DFT results

r²SCAN gives P_As in As2MgPd7Sb2 [C2/m] (on 1 of 8 sublattice sites) a lattice constant a of 5.509 Å, a lattice constant b of 5.510 Å, a lattice constant c of 15.23 Å, a mean distance from the doped site to its 5 nearest neighbours of 2.336 Å and a change in volume per atom of -0.477 %.
r²SCAN gives Ge_Si (9-fold site) in Nb5Si3 [Fmmm] (on 1 of 12 sublattice sites) a lattice constant a of 9.328 Å, a lattice constant b of 9.325 Å, a lattice constant c of 11.89 Å, a mean distance from the doped site to its 9 nearest neighbours of 2.622 Å and a change in volume per atom of 0.379 %.
r²SCAN predicts that Cu_Ni (4-fold site) in La2Ni3RuSi4 [P-4m2] (doped with 16.7% copper) has a lattice constant a of 4.082 Å, a lattice constant c of 9.888 Å, a mean distance from the doped site to its 4 nearest neighbours of 2.449 Å and a change in volume per atom of 0.561 %.
In the lab, CrGe (P213) shows a = 4.8 Å (FeSi type (B20)). GGA-PBEsol gives FeSi-type CrGe a lattice constant a of 4.700 Å, a density of 7.971 g/cm³, a mean distance to the nearest neighbour of 2.379 Å and a shortest distance between two atoms of 2.379 Å.